Simulation summary

We ran r²SCAN+rVV10 on P-3m1 HfS2(0001) on F-43m AlSb(110) and found that its work of separation per unit area is 0.201 J/m^2, its shortest film–substrate distance is 3.48 Å and its interface dipole Δ is 0.268 eV.
When I4/mmm MoSi2(001) on I-4 ZnGa2Se4(001) is calculated with r²SCAN+rVV10 (remark: this method failed a lab check: work of separation), the work of separation per unit area is 1.51 J/m^2.
When CdI2/W0.25Mo0.75Te2 bilayer is calculated with HSE06 with r²SCAN's spin-orbit shift, the calculated energy gap of W0.25Mo0.75Te2 is 1.33 eV and the calculated energy gap of CdI2 is 3.12 eV.
We ran r²SCAN+rVV10 on a SrNbO3(100) (Pnma)/AlAs(110) (F-43m) stack (remark: this method failed a lab check: work of separation) and found that its work of separation per unit area is 1.76 J/m^2.
We ran r²SCAN+rVV10 with HSE06 band edges on GaAs(100) (F-43m) grown on Cu2ZnGeSe4(001) (I-42m) and found that its valence band offset of GaAs with respect to Cu2ZnGeSe4 is 0.832 eV and its conduction band offset of GaAs with respect to Cu2ZnGeSe4 is 1.34 eV.
We ran r²SCAN+rVV10 with HSE06 band edges on a Hf5Te4(110) (I4/m) contact to InGaSb2(100) (P-4m2) [zincblende (110)] (remark: this method failed a lab check: a barrier's change between two metals on one substrate) and found that its n-type Schottky barrier height is 0.00891 eV and its p-type Schottky barrier height is 0.104 eV.
We ran r²SCAN+rVV10 with HSE06 band edges on a Pb(110) (Fm-3m) contact to Al5C3N(0001) (P63/mmc) (remark: this method failed a lab check: a barrier's change between two metals on one substrate) and found that its n-type Schottky barrier height is 0.914 eV and its p-type Schottky barrier height is 1.39 eV.
When F-43m InAs(110) on P63/mmc Sc2O2S(0001) is calculated with r²SCAN+rVV10, the work of separation per unit area is 0.318 J/m^2, the shortest film–substrate distance is 2.39 Å and the interface dipole Δ is 0.443 eV.
We ran r²SCAN+rVV10 on an Ir(111) (Fm-3m)/NbIr3(111) (Pm-3m) stack and found that its work of separation per unit area is 6.04 J/m^2, its shortest film–substrate distance is 2.72 Å and its contact potential difference is 0.248 eV.
When 1L WS2 contacted by Al(100) is calculated with r²SCAN+rVV10, the unrelaxed W_sep is 0.379 J/m^2, the interfacial spacing is 3.21 Å, the contact work function is 4.38 eV and the shift of the vacuum level caused by the 2D overlayer is 0.112 eV.
We ran r²SCAN+rVV10 on a PdAs2(111) (Pa-3)/Al2O3(0001) (R-3c) stack and found that its shortest film–substrate distance is 2.02 Å and its interface dipole Δ is 0.295 eV.
When a SrSe(100) (Fm-3m)/ZnS(100) (F-43m) stack is calculated with r²SCAN+rVV10, the work of separation per unit area is 0.606 J/m^2, the shortest film–substrate distance is 2.44 Å and the interface dipole Δ is -1.27 eV.
When Fm-3m Ir(111) on Im-3m W(100), fit 4 is calculated with r²SCAN+rVV10, the work of separation per unit area is 6.11 J/m^2, the shortest film–substrate distance is 2.55 Å and the contact potential difference is 1.21 eV.
We ran r2SCAN on pyrochlore Y2Hf2O7 (Fd-3m) and found that its volume per atom is 13.0 Å3/atom.
When P63/mmc Cd(10-10) on P63/mmc YCuO2(11-20) is calculated with r²SCAN+rVV10 with HSE06 band edges (remark: this method failed a lab check: a barrier's change between two metals on one substrate), the n-type Schottky barrier height is 1.91 eV and the p-type Schottky barrier height is 2.02 eV.
We ran r²SCAN+rVV10 with HSE06 band edges on HfSiO4(101) (I41/amd) grown on ZnSe(110) (F-43m) and found that its valence band offset of HfSiO4 with respect to ZnSe is -2.52 eV and its conduction band offset of HfSiO4 with respect to ZnSe is 2.43 eV.
When a Ba5Nb4O15(0001) (P-3m1)/NiPS3(001) (C2/m) stack is calculated with r²SCAN+rVV10, the work of separation per unit area is 0.401 J/m^2, the shortest film–substrate distance is 3.45 Å and the interface dipole Δ is -0.268 eV.
We ran r²SCAN+rVV10 on a TiSi2(001) (Fddd)/Ti3Al(0001) (P63/mmc) stack, lattice match 3 and found that its work of separation per unit area is 4.48 J/m^2, its shortest film–substrate distance is 2.58 Å and its contact potential difference is -0.606 eV.
We ran r²SCAN+rVV10 on Mg(OH)2/HfNI bilayer and found that its interlayer adhesion energy is 13.9 meV Å⁻², its interlayer spacing is 2.56 Å and its interface dipole Δ is -0.101 eV.
We ran r²SCAN+rVV10 with HSE06 band edges on Bi2Te3(0001) (R-3m) grown on CsBr(110) (Pm-3m) and found that its valence band offset of Bi2Te3 with respect to CsBr is 1.10 eV and its conduction band offset of Bi2Te3 with respect to CsBr is -4.20 eV.
When a RuAl(110) (Pm-3m)/Gd2O3(110) (Ia-3) stack is calculated with r²SCAN+rVV10 (remark: this method failed a lab check: work of separation), the work of separation per unit area is 1.43 J/m^2.
We ran r²SCAN+rVV10 on an YB6(111) (Pm-3m)/CaGa4O7(110) (C2/c) stack and found that its shortest film–substrate distance is 1.49 Å and its interface dipole Δ is 0.283 eV.
When Fm-3m Al(100) on I4/mmm WSi2(001) is calculated with r²SCAN+rVV10, the work of separation per unit area is 2.58 J/m^2, the shortest film–substrate distance is 2.42 Å and the contact potential difference is -0.278 eV.
When Ru(0001) on HfO2(101) (tetragonal zirconia structure) is calculated with r²SCAN+rVV10 with HSE06 band edges, the n-type Schottky barrier height is 2.39 eV.